O-precovered Ru(0001) (9.8 O per nm²) with adsorbed N2O, lateral cell area: 1.02 nm²
functional: rev-vdW-DF2
net Bader charge on the adsorbate: -0.04 e
work function change on adsorption: -0.42 eV
highest harmonic wavenumber of the adsorbate: 2325 cm-1

acetylacetone (enol) adsorbed on TiN(111), with a full layer of F in the places of the next N, molecularly adsorbed at 1.08 per nm²
functional: r2SCAN+rVV10
remark: an idealized termination
net Bader charge on the adsorbate: 0.03 e
work function change on adsorption: -0.31 eV

SiHCl3(ads) on TiSi2(111) (C54 phase, Si-terminated, precovered with N(CH3)2 at 3.7 × 10¹⁴ cm⁻²), lateral cell area: 1.36 nm²
functional: rev-vdW-DF2
net Bader charge on the adsorbate: -0.02 e
work function change on adsorption: 0.22 eV
highest harmonic wavenumber of the adsorbate: 2212 cm-1

adsorbed N2O on the iridium (111) surface already bearing 1.9 methylcyclopentadienyl groups per square nanometer, lateral cell area: 1.61 nm²
functional: rev-vdW-DF2
net Bader charge on the adsorbate: -0.81 e
work function change on adsorption: 0.28 eV
highest harmonic wavenumber of the adsorbate: 1504 cm-1